We ran HSE12s on a (110)-oriented slab of Pt$_8$Pd (slab thickness ca. 12 Å, Miller indices {100} in the underlying cubic lattice, Ru substitution at the outermost Pt positions) and found that its work function is 5.48 eV.
We ran r2SCAN+D3(BJ) on an isolated sheet of BiTeSe$_4$ in P$\bar{1}$ (number of layers: 2) and found that its work function is 5.83 eV.
We ran DFT (PBEsol) on the (100) surface plane of CaPt$_3$P in I4mm (6.0 Å thick) and found that its work function is 4.18 eV.
When a (010)-oriented slab of AuSn$_4$ (ca. 12 Å thick, outermost tin exchanged for germanium) is calculated with DFT (LDA), the work function is 4.53 eV.
When the (110) surface plane of WCr$_8$ in I4/mmm (12.1 Å thick) is calculated with TASK, the work function is 4.45 eV.
When the (110) surface plane of Ni$_2$AgAl$_3$ in P4/mmm (8.1 Å thick) is calculated with r2SCAN+rVV10, the work function is 4.74 eV.
We ran hybrid DFT (HSE06) on the (001) surface plane of Ti$_6$AuGa$_5$ in Immm (11.8 Å thick) and found that its work function is 4.21 eV.
We ran hybrid DFT (HSE06) on the (101) surface plane of SrCa$_2$Au$_3$ in P4/mmm (13.8 Å thick) and found that its work function is 3.11 eV.